We ran DFT-r2SCAN on LaMoS3 (space group R-3) and found that its volume is 28.3 Å³ per atom.
When Sc₄Hf₃O₁₂ (space group R3) is calculated with DFT-HSE06, the volume is 11.5 Å³ per atom.